| Compound | Symmetry | Functional | Density of states within about 0.4 eV of the Fermi level [states/eV per atom] | Spin polarisation near the Fermi level [%] | Largest spin moment on one atom [μB] |
|---|---|---|---|---|---|
| VSn3S4Se4 | P-3m1 | PBE+D3(BJ) | 0.253 | 67.27 | 1.285 |